Simulation summary

| Compound | Space group | Functional | Mean electron mass [m_e] |
|---|---|---|---|
| Li3PSe2S2 | Fmm2, no. 42 | LDA | 1.29 |